When cobalt dissolved at low concentration in Ti₆C₂O (space group P4₂/mnm) is calculated with r²SCAN (remark: it replaces C), the solution energy at the solubility limit is 2.53 eV and the volume change is 10.3 Å³ per solute atom.
We ran r²SCAN on a dilute Sn solute in B2 CoAl (space group Pm-3m) (remark: it replaces Al) and found that its solution energy at the solubility limit is 1.06 eV and its volume change is 8.3 Å³ per solute atom.
When vanadium dissolved at low concentration in NaCl-type scandium monoselenide is calculated with r²SCAN (remark: it replaces Sc), the solution energy at the solubility limit is 1.67 eV, the volume change is -1.8 Å³ per solute atom and the solute magnetic moment is 2.5 μB.
We ran r²SCAN on a dilute Ba dopant on a Mo site (BaMo) in δ1-molybdenum mononitride and found that its solution energy at the solubility limit is 5.80 eV and its volume change is 17.2 Å³ per solute atom.
We ran r²SCAN on a dilute C dopant on a Si site (CSi) in Hf₃Si₂ (space group P4/mbm) and found that its solution energy at the solubility limit is 2.75 eV and its volume change is -9.6 Å³ per solute atom.
When a dilute Cu solute in Hf3Al3N (space group Fd-3m) is calculated with r²SCAN (remark: it replaces Al), the solution energy at the solubility limit is -0.42 eV and the volume change is -3.6 Å³ per solute atom.
We ran r²SCAN on phosphorus dissolved at low concentration in 3R-calcium disilicide (space group R3̄m) (remark: it replaces Si) and found that its solution energy at the solubility limit is 1.21 eV, its volume change is -5.8 Å³ per solute atom and its strongest impurity–vacancy binding energy (vacancy on a neighbouring site) is 1.11 eV.
When copper dissolved at low concentration in NaLuPd₆O₈ (space group Pm3̄) is calculated with r²SCAN (remark: it replaces Pd), the solution energy at the solubility limit is 0.00 eV, the volume change is -3.8 Å³ per solute atom and the solute magnetic moment is 0.4 μB.
When zinc dissolved at low concentration in Sc₈C₄N (space group R3̄m) is calculated with r²SCAN (remark: it replaces C), the solution energy at the solubility limit is 1.08 eV and the volume change is 14.6 Å³ per solute atom.
We ran r²SCAN on chromium dissolved at low concentration in Y₃Rh (space group Pnma) (remark: it replaces Rh) and found that its solution energy at the solubility limit is 0.67 eV, its volume change is 8.7 Å³ per solute atom and its solute magnetic moment is -3.8 μB.
When a dilute F solute on C's site in W2C (space group P-31m) is calculated with r²SCAN, the solution energy at the solubility limit is 2.90 eV and the volume change is 4.3 Å³ per solute atom.
We ran r²SCAN on a dilute Si solute in SrPdIn2 (space group Cmcm) (remark: it replaces In) and found that its solution energy at the solubility limit is 0.69 eV and its volume change is -6.6 Å³ per solute atom.
We ran r²SCAN on sulfur dissolved at low concentration in inverse Heusler Fe₂CoGe (remark: it replaces Ge) and found that its solution energy at the solubility limit is 2.02 eV and its volume change is -2.3 Å³ per solute atom.
When arsenic dissolved at low concentration in pentaniobium trisilicide (space group P6₃/mcm) is calculated with r²SCAN (remark: it replaces Si), the solution energy at the solubility limit is 0.31 eV and the volume change is 1.3 Å³ per solute atom.
We ran r²SCAN on a dilute Pd solute in Hf2AlSi2 (space group Immm) (remark: it replaces Al) and found that its solution energy at the solubility limit is 0.14 eV and its volume change is -0.5 Å³ per solute atom.
When a dilute Y dopant on a Ta site (YTa) in hexagonal ditantalum nitride (space group P3̄1m) is calculated with r²SCAN, the solution energy at the solubility limit is 1.38 eV and the volume change is 6.6 Å³ per solute atom.
When cobalt dissolved at low concentration in CrB-type vanadium monoboride (space group Cmcm) is calculated with r²SCAN (remark: it replaces V), the solution energy at the solubility limit is 1.01 eV, the volume change is -1.3 Å³ per solute atom and the solute magnetic moment is 1.5 μB.
We ran r²SCAN on a dilute Mn solute in Mo9Se11 (space group P63/m) (remark: it replaces Mo) and found that its solution energy at the solubility limit is 0.72 eV, its volume change is 1.0 Å³ per solute atom and its solute magnetic moment is 3.3 μB.
When bismuth dissolved at low concentration in D022 titanium trialuminide is calculated with r²SCAN (remark: it replaces Al), the solution energy at the solubility limit is 1.13 eV and the volume change is 11.1 Å³ per solute atom.
When a dilute Co solute in L10 FePd (space group P4/mmm) is calculated with r²SCAN (remark: it replaces Fe), the solution energy at the solubility limit is 0.65 eV, the volume change is -0.7 Å³ per solute atom and the solute magnetic moment is 2.1 μB.
We ran r²SCAN on a dilute B dopant on a Ge site (BGe) in LiTbGe (space group P6̄2m) and found that its solution energy at the solubility limit is 1.40 eV and its volume change is -13.2 Å³ per solute atom.
We ran r²SCAN on a dilute Sb solute in CaLa2Mg3 (space group P4/mmm) (remark: it replaces Mg) and found that its solution energy at the solubility limit is 0.71 eV and its volume change is -6.9 Å³ per solute atom.
When a dilute Sc dopant on a Mn site (ScMn) in AlB2-type manganese diboride (space group P6/mmm) is calculated with r²SCAN, the solution energy at the solubility limit is 1.12 eV and the volume change is 6.0 Å³ per solute atom.
When a dilute Si solute in BaAs3 (space group C2/m) is calculated with r²SCAN+rVV10 (remark: it replaces As), the solution energy at the solubility limit is 0.45 eV and the volume change is -2.9 Å³ per solute atom.